Calculated properties

B3LYP-D4/C-PCM with no outer waters predicts that Cu(C5H10NO2S)(H2O)3⁺ (aq) (octahedral, doublet, ligand bound by 1 amine N, 1 carboxyl O and 1 thioether S; ligand, in any protonation state: L-methioninate) has a highest harmonic wavenumber of 3846 cm-1.
r2SCAN predicts that the 15 O atoms (those within 4 Å of the defect) at an O vacancy with one H 3.0 Å away (charge -1; as H on metal; the missing O was bonded to 1 In and 3 Zn; the metals nearest to the vacant site are Zn at 1.4 Å, Zn at 1.5 Å, In at 2.1 Å, Zn at 2.5 Å and Zn at 3.2 Å) in amorphous In-Zn oxide (In:Zn = 1:3) (remark: not checked against measurements; a learned potential made the glass; it may ionize in a larger cell; metals trap two of the electrons, and in HSE06 such forms are almost never as stable as charge +1; without the cell's charged background, about 0.2 eV higher per unit of positive charge) has a mean initial-state O 1s binding-energy shift (relative to the same atoms without the defect) of -0.17 eV.
RPBE on rescaled PBEsol geometries gives the close-packed step with a square microfacet (A-step) on the Ti termination of the (111) surface of cubic TiN (titanium mononitride) (space group Fm-3m) (single-layer unreconstructed step on the (113) vicinal, terrace width 4.3 Å, second most stable termination in PBEsol at mid-range chemical potentials, lowest-CN site Ti (CN = 3), ΔN_N = +0.33 per period relative to the stoichiometric crystal and terraces) (remark: such dipoles came out smaller than the few measured ones) a step dipole moment per period (positive if it lowers the work function) of 0.517 D.
r²SCAN+rVV10 gives the 8-formula-unit SrTiO3 perovskite supercell with 1 Ba substituted for Sr and 1 Zr for Ti (single quasi-random supercell, zero stress) (remark: not checked against measurements) an energy relative to 0.875 perovskite SrTiO3 + 0.125 perovskite BaZrO3 of 82.3 meV per formula unit.
r2SCAN gives (111) cleavage through a layer of interstitial O in cubic CoSi2 (cobalt disilicide) (space group Fm-3m) (C1 fluorite type, O density 2.05 nm⁻² (1/4 planar primitive cells), cell kept neutral, split between atomic planes 1.53 Å apart, Si as the outermost layer on each side) (remark: not checked against measurements) a change in the relaxed work of separation per O atom (its segregation energy from the crystal to the new surface, negative if it embrittles) of -1.49 eV, a relative change in the relaxed work of separation (from the pure crystal's) of -14.5 % and a relaxed work of separation (both faces together) of 2.87 J/m².
DD-PBE0 on HSE06 geometries predicts that a substitutional Sc impurity at the Si site in β-trisilicon tetranitride (space group P63/m) (charge 0, spin 1/2, about Cs symmetry, nucleus: N with 3 Si at 1.75 to 1.77 Å, 2.83 Å from the atom with the most spin, mean of 2 alike) has an isotropic ¹⁴N hyperfine coupling a of 7.53 MHz, an axial ¹⁴N hyperfine coupling b (A∥ = a + 2b) of 5.98 MHz, a quadrupole coupling eQVzz/h of ¹⁴N of -1.26 MHz and a net spin on the atom (in its Voronoi cell) of 0.105 electrons.
transition-state theory with Eckart tunneling on PBE0-D3(BJ)//ωB97X-D3(BJ) gives the gas-phase protolysis Sc(Me-amd)Cp2 + N2H4 → Sc(Me-amd)(NH2NH)Cp + CpH (Me-amd: N,N'-dimethylacetamidinate) (remark: the same calculation in ωB97M-V missed its lab check on rates) a log10 of the rate constant in cm³ molecule⁻¹ s⁻¹ (100 °C, high-pressure limit) of -27.5, a log10 of the rate constant in cm³ molecule⁻¹ s⁻¹ (200 °C, high-pressure limit) of -25.0, a log10 of the rate constant in cm³ molecule⁻¹ s⁻¹ (300 °C, high-pressure limit) of -23.3 and a log10 of the rate constant in cm³ molecule⁻¹ s⁻¹ (400 °C, high-pressure limit) of -22.0.
PBEsol ΔSCF on r²SCAN+rVV10 geometries gives an F atom (in a molecule with no bond to the surface; bonded to Br) of intact adsorbed BrF3 on α-cristobalite SiO2(101) with 4.9 single silanols per nm² (coverage 0.61 per nm²) (remark: its lab check passed, but had no case like this; less sure, as electrons probably drifted into a level that the hole pulls down) a core-level F 1s binding energy (from the vacuum level of the adsorbate-free surface, calibrated to one measured line) of 692.02 eV.